{"compound": "ordered Sc0.75In0.25N", "space_group": "C2/c", "method": "PBEsol", "remark": "doubtful: it includes the strain energy of another functional's geometry", "total-energy difference E − E(ordered Fmmm) [meV atom⁻¹]": -8.367}